| Formula | Symmetry | Case | Theory | Remark | Result |
|---|---|---|---|---|---|
| β-V2Zn2O7 | C2/m, monoclinic | - | HSE06 | - | calculated minimum direct band gap 3.80 eV |
| HgAg4Ge2S7 | Cc, monoclinic | - | r²SCAN+rVV10 | - | ΔHf -0.28 eV/atom |
| In5Pd2Sr | Immm, orthorhombic | neutral Sr vacancy (V_Sr) | r2SCAN | - | change in net spin moment caused by a single vacancy 0.00 μB |
| corundum-type In2O3 | - | (01-12) face | r2SCAN | with the H2O split | adsorption energy for H2O bound to a cationic metal or metalloid centre -1.30 eV; adsorption energy difference (H2O minus NH3) at a metal or metalloid cation site -0.04 eV |
| Nb3AlB8 | P6/mmm | - | r2SCAN | - | modulus of rigidity 168 GPa; elastic modulus 414 GPa |
| PbPt8Pr3 | R3m, rhombohedral | - | r2SCAN | - | V/N 19.6 Å³ per atom |
| Sn3Pd | Cmce, orthorhombic | neutral Sn vacancy (V_Sn), at the Sn-rich extreme | r2SCAN | - | ΔEf 0.48 eV |
| Ta2SrKO6 | P4/mmm, tetragonal | (210) face | r²SCAN+rVV10 | - | surface energy γ 1.52 J/m^2 |
| V2Ca2O7 | P-1, triclinic | - | r2SCAN | - | static dielectric constant ε0 13.6 |
| FeMnB3 | Cmcm, orthorhombic | (131) face | RPBE | on (131), next to B, Fe and Mn, at a higher saddle than the lowest, with the bond at 1.32 Å | DFT-RPBE transition state energy for dissociative chemisorption of N2 2.61 eV |
| WCrO4 | C2/m, monoclinic | - | r2SCAN | - | calculated band-gap energy 0.96 eV |
| Mg2HgTe3 | Cc | - | the study of doping limits (r²SCAN+rVV10, against HSE06's band edges) | - | CBM energy minus n-type Fermi-level pinning energy 0.30 eV; Fermi-level limit for hole doping, measured upward from the top of the valence band 0.25 eV; lesser of the p-type doping limit above EV and the n-type doping limit below EC 0.25 eV |
| TiBa2S4 | Pnma, orthorhombic | NSP calculation | r²SCANh | - | calculated band-gap energy 3.03 eV |
| MgSi23 | Pm-3n, cubic | Cd at an interstitial site (Cd_i) | r2SCAN | - | interstitial cadmium binding energy -0.27 eV; relaxation volume Ω_rel of an interstitial cadmium atom 0.0 Å^3; net spin moment change of the simulation cell after inserting one cadmium atom 0.00 μB |
| TlPt5P | P4/mmm, tetragonal | (001) face, slab: large | RPBE | - | DFT (RPBE) adsorption energy for C* 1.95 eV; DFT (RPBE) adsorption energy for O* 2.00 eV; difference in energy of adsorption (C minus O) at the GGA-RPBE level -0.049 eV |
| Ti3ON | C2/m, monoclinic | (11-1) face | r2SCAN | - | surface energy γ 2.14 J/m^2 |